1. orthorhombic Fe4Ti3Ge2Si2 in Immm, orthorhombic: DFT (r2SCAN) minimum iron–silicon bond distance d_min 2.30 angstrom, minimum iron–germanium bond distance d_min 2.36 angstrom, minimum titanium–silicon bond distance d_min 2.66 angstrom, minimum titanium–germanium bond distance d_min 2.71 angstrom
2. tetragonal Pt9RhCo2 in P4/mmm, tetragonal: DFT (r2SCAN) minimum cobalt–platinum bond distance d_min 2.72 angstrom, minimum Pt–Pt interatomic distance 2.72 angstrom, minimum rhodium–platinum bond distance d_min 2.75 angstrom
3. tetragonal Sn2InAg5 in I4/mmm, tetragonal: DFT (r2SCAN) minimum Ag–Ag interatomic distance 3.04 angstrom, minimum silver–indium bond distance d_min 3.04 angstrom, minimum silver–tin bond distance d_min 3.04 angstrom
4. C13H13Br3O3 in P-1: r²SCAN+rVV10 minimum carbon–hydrogen bond distance d_min 1.08 angstrom, minimum carbon–oxygen bond distance d_min 1.20 angstrom, minimum C–C interatomic distance 1.34 angstrom, minimum carbon–bromine bond distance d_min 1.94 angstrom
5. cubic Pt4YSr in F-43m, cubic: DFT (r2SCAN) minimum Pt–Pt interatomic distance 2.73 angstrom, minimum strontium–platinum bond distance d_min 3.20 angstrom, minimum yttrium–platinum bond distance d_min 3.20 angstrom
6. orthorhombic RbSeF5 in Pnma, orthorhombic: DFT (r2SCAN) minimum selenium–fluorine bond distance d_min 1.74 angstrom, minimum rubidium–fluorine bond distance d_min 2.89 angstrom
7. orthorhombic Co4HoBaO7 in Cmc2_1, orthorhombic: r²SCAN+U minimum cobalt–oxygen bond distance d_min 1.85 angstrom, minimum holmium–oxygen bond distance d_min 2.21 angstrom, minimum barium–oxygen bond distance d_min 2.79 angstrom
8. trigonal PrPbRbBr6 in P-31c, trigonal: r²SCAN+rVV10 minimum praseodymium–bromine bond distance d_min 2.92 angstrom, minimum lead–bromine bond distance d_min 3.02 angstrom, minimum rubidium–bromine bond distance d_min 3.38 angstrom
9. tetragonal Ir3MnHf4 in I4/mmm, tetragonal: DFT (r2SCAN) minimum hafnium–iridium bond distance d_min 2.74 angstrom, minimum hafnium–manganese bond distance d_min 2.79 angstrom
10. triclinic C10H26Cu3N4O20 in P-1, triclinic: r²SCAN+U+rVV10 minimum copper–oxygen bond distance d_min 1.96 angstrom
11. cubic Pd7Sc in Fm-3m, cubic: DFT (r2SCAN) minimum Pd–Pd interatomic distance 2.78 angstrom, minimum scandium–palladium bond distance d_min 2.78 angstrom
12. tetragonal Zn2AgCu in I-4m2, tetragonal: DFT (r2SCAN) minimum silver–zinc bond distance d_min 2.64 angstrom, minimum copper–zinc bond distance d_min 2.64 angstrom
13. orthorhombic lead bismuth oxyiodide (PbBiO2I) in Cmcm, orthorhombic: DFT (r2SCAN) minimum bismuth–oxygen bond distance d_min 2.25 angstrom, minimum lead–oxygen bond distance d_min 2.47 angstrom, minimum lead–iodine bond distance d_min 3.55 angstrom
14. orthorhombic Cu2Cs3Cl5 in Pnma, orthorhombic: r²SCAN+rVV10 minimum copper–chlorine bond distance d_min 2.21 angstrom, minimum cesium–chlorine bond distance d_min 3.34 angstrom
15. monoclinic ZnNa2Si2S6 in Cc, monoclinic: DFT (r2SCAN) minimum silicon–sulfur bond distance d_min 2.08 angstrom, minimum zinc–sulfur bond distance d_min 2.34 angstrom, minimum sodium–sulfur bond distance d_min 2.78 angstrom
16. tetragonal Fe2YGeSi in I4mm, tetragonal: DFT (r2SCAN) minimum iron–silicon bond distance d_min 2.39 angstrom, minimum germanium–silicon bond distance d_min 2.44 angstrom, minimum yttrium–silicon bond distance d_min 3.00 angstrom
17. triclinic Er(IO3)3·2H2O in P-1, triclinic: r²SCAN+rVV10 minimum hydrogen–oxygen bond distance d_min 0.97 angstrom, minimum iodine–oxygen bond distance d_min 1.79 angstrom, minimum erbium–oxygen bond distance d_min 2.26 angstrom
18. monoclinic Zn2SrRb2S4 in C2/m, monoclinic: r²SCAN+rVV10 minimum zinc–sulfur bond distance d_min 2.27 angstrom, minimum strontium–sulfur bond distance d_min 2.91 angstrom, minimum rubidium–sulfur bond distance d_min 3.35 angstrom
19. tetragonal SnCs3Cl7 in P4/mbm, tetragonal: r²SCAN+rVV10 minimum tin–chlorine bond distance d_min 2.43 angstrom, minimum cesium–chlorine bond distance d_min 3.42 angstrom
20. orthorhombic PtCs2TeSe in Imm2, orthorhombic: r²SCAN+rVV10 minimum platinum–selenium bond distance d_min 2.53 angstrom, minimum platinum–tellurium bond distance d_min 2.63 angstrom, minimum cesium–selenium bond distance d_min 3.65 angstrom
21. orthorhombic IrMg2Ba in Cmcm, orthorhombic: DFT (r2SCAN) minimum magnesium–iridium bond distance d_min 2.72 angstrom, minimum barium–iridium bond distance d_min 3.21 angstrom
22. cubic ReLaBa2O6 in Fm-3m, cubic: DFT (r2SCAN) minimum rhenium–oxygen bond distance d_min 1.96 angstrom, minimum lanthanum–oxygen bond distance d_min 2.35 angstrom, minimum barium–oxygen bond distance d_min 3.05 angstrom
23. cubic SnRhNiMg in F-43m, cubic: DFT (r2SCAN) minimum magnesium–nickel bond distance d_min 2.69 angstrom, minimum magnesium–rhodium bond distance d_min 2.69 angstrom, minimum nickel–tin bond distance d_min 2.69 angstrom
24. C9H10ClCuNO3P in P-1: r²SCAN+rVV10 minimum nitrogen–copper bond distance d_min 1.91 angstrom, minimum hydrogen–chlorine bond distance d_min 2.06 angstrom